First-principles data

When Bi at the Σ11 (332)[1-10] symmetric tilt grain boundary in bcc Mo (one solute atom per 0.93 nm²) is calculated with r²SCAN (remark: not checked against measurements), the segregation energy to the free surface, referenced to a substitutional solute in bulk Mo, most favourable site on either fracture surface (negative favours segregation) is -4.67 eV.